Computed values

- monoclinic Sr3CaRh [C2/m]: r2SCAN CIELAB lightness L* 75, redness (a*) 5, b* -1, C* (CIELAB color) 6
- tetragonal ZrPd15In4 [P4/mmm]: r2SCAN density of states at the Fermi level 0.59 per eV per atom
- monoclinic Mg2Pd4Al3 [C2/m]: r2SCAN compression modulus 110 GPa
- orthorhombic CuSb2 [Pnnm]: r2SCAN absorptive part of the interband relative permittivity at 0.5 eV 61, absorptive part of the interband relative permittivity at 0.75 eV 42, absorptive part of the interband relative permittivity at 1 eV 41, absorptive part of the interband relative permittivity at 1.25 eV 50, absorptive part of the interband relative permittivity at 1.5 eV 49, absorptive part of the interband relative permittivity at 2 eV 26